PET-OMat-S (machine-learned potential) run on PbMgZn2Se2Te2 (Cm), on the lattice of PbZn2CdSe2Te2 (remark: doubtful: this method may have relaxed the cell to another structure than the given one; without LO-TO splitting) finished: highest optical phonon frequency at Γ = 293 cm⁻¹
MACE-MPA-0+D3(BJ) (machine-learned potential) run on rhombohedral Ce2PdZnO6 (R-3, rhombohedral) (remark: without LO-TO splitting) finished: highest optical phonon frequency at Γ = 514 cm⁻¹
PET-MAD-S 1.6 (machine-learned potential) run on L12 VRh3 (remark: without LO-TO splitting) finished: highest optical phonon frequency at Γ = 236 cm⁻¹
GGA-PBEsol run on cubic NiZnGaAl (F-43m, cubic) (remark: without LO-TO splitting) finished: highest optical phonon frequency at Γ = 253 cm⁻¹
r²SCAN run on trigonal Li2BaSrSb2 (P-3m1, trigonal), fixed Li2BaCaSb2 cell (remark: without LO-TO splitting) finished: highest optical phonon frequency at Γ = 362 cm⁻¹
r²SCAN run on monoclinic Mg4ZnCdS6 (C2/m, monoclinic), at 10 GPa (remark: without LO-TO splitting) finished: highest optical phonon frequency at Γ = 421 cm⁻¹
SevenNet-0+D3(BJ) (machine-learned potential) run on trigonal MgSnSeO6 (P312, trigonal) (remark: without LO-TO splitting) finished: highest optical phonon frequency at Γ = 640 cm⁻¹
HSE run on monoclinic V2Al3 (C2/m, monoclinic), uniaxial [001] strain of +2% (remark: without LO-TO splitting) finished: highest optical phonon frequency at Γ = 371 cm⁻¹